According to r2SCAN meta-GGA, SrGa4O7 in C2/c has a calculated VBM–CBM gap of 3.17 eV.